Calculated properties

crystal & symmetry & functional & E_form [eV atom⁻¹] & observed \\
\hline
CsTl2TaS4 & P-421c & r2SCAN & -1.06 & - \\
Ba2CoTaO6 & R-3m & r²SCAN+U & -2.82 & - \\
orthorhombic Ca2SbI & Pnma & r2SCAN & -1.44 & - \\
rhombohedral NaLuTe2 & R-3m & r²SCAN+rVV10 & -1.50 & - \\
Ca2Ag11Al6 & R-3m & r2SCAN & -0.19 & - \\
trigonal Ce2O2S & P-3m1 & r2SCAN & -3.39 & formation enthalpy -1696.6 kJ/mol (hexagonal, 298 K) \\
cubic NaSrIrH6 & F-43m & r2SCAN & -0.65 & - \\
monoclinic K(ClO3)(O2) & Cm & r2SCAN & -0.31 & - \\
rhombohedral Mo3Re2C4 & R3m & r2SCAN & -0.08 & - \\
LuTaO4 & P4/nbm & r2SCAN & -3.29 & - \\
orthorhombic LaMoN3 & Pbcm & r2SCAN & -1.03 & - \\
rhombohedral Ba2MnTcO6 & R-3m & r²SCAN+U & -2.52 & - \\
orthorhombic LuNi5P3 & Cmcm & r2SCAN & -0.78 & - \\
hexagonal MgBeSi2C3 & P6_3/mmc & PBE & -0.04 & - \\
rhombohedral CdPbPo2 & R-3m & r²SCAN+rVV10 & -0.28 & - \\
cubic Ba2UVO6 & Fm-3m & r²SCAN+U & -3.26 & - \\
Co2ReSn & Fm-3m & r2SCAN & 0.28 & - \\
InGaCm2O6 & P21/c & r2SCAN & -2.74 & - \\
tetragonal Na2BaVSe4 & P-42_1c & r2SCAN & -1.41 & - \\
Sr2CoMnO5 & Ima2 & r2SCAN & -2.38 & - \\
orthorhombic La4Mg2NiAl3 & Immm & r2SCAN & -0.28 & - \\
tetragonal CsYb2Br5 & I4/mcm & r²SCAN+rVV10 & -2.16 & - \\
rhombohedral AgBiSe2 & R-3m & r²SCAN+D4 & -0.33 & AgBiSe2 (P-3m1): formation enthalpy -94.1 kJ/mol, or -0.244 eV/atom (298 K, EMF) \\
triclinic CuRhTeSe3 & P-1 & r2SCAN & -0.29 & - \\
PbC6ClF & P1 & r²SCAN+rVV10 & -0.63 & - \\
rhombohedral ZrI2 & R3m & r²SCAN+rVV10 & -1.02 & ZrI2 (phase not stated): formation enthalpy -259.41 kJ/mol (298 K) \\
trigonal Sc3Cu4Sn3 & P3m1 & r2SCAN & -0.49 & - \\
NaLi2In3Sn3 & Imm2 & r2SCAN & -0.28 & - \\
RbNi2Zn4Sb2 & I4/mmm & r²SCAN+rVV10 & -0.21 & - \\
tetragonal CsTl2F7 & I4/mmm & r2SCAN & -2.16 & - \\
monoclinic Sr2MnIF5 & C2/m & r2SCAN & -3.33 & - \\
tetragonal LiMn2CuAs2 & P4_222 & r2SCAN & -0.43 & - \\